compound & space group & method & remark & E_form [eV per atom] \\
\hline
Al2 O6 Pb1 Sn1 & No. 123 & PBE & doubtful: it includes the strain energy of another functional's geometry & -1.73 \\
Pb2Ge5Si5 & Pm & PBEsol & - & 0.21 \\
zinc germanium dinitride & No. 187 & optB86b-vdW & - & 0.60 \\
Hf1 Mo1 N3 Nb1 & No. 44 & vdW-DF-C09 & - & -1.45 \\
Cd7 Hg1 S6 Se2 & No. 8 & SevenNet-l3i5+D3(BJ) (machine-learned potential) & - & -0.59 \\
C2 Fe1 Ni1 O6 & No. 148 & LDA & not the ground state; doubtful: it includes the strain energy of another functional's geometry & -1.36 \\
TiSeTe & P-6m2 & rev-vdW-DF2 & - & -0.79 \\
Hf1 Nb2 O8 Zr1 & No. 10 & PBE & - & -2.82 \\